Simulation summary

## Cs1 Cu12 Ni4 Sb2 Si14 Tb7 (P4/mmm, tetragonal)
r²SCAN results
volumetric mass density: 7.08 g/cm3
energy above the lowest-energy combination of other phases: 16 meV/atom
density of states at the Fermi energy: 0.32 per eV per atom

## calcium rhodium zinc phosphide (CaRh2ZnP) (P4/nmm, tetragonal), (100) face
r²SCAN results
E_vac − E_F: 3.8 eV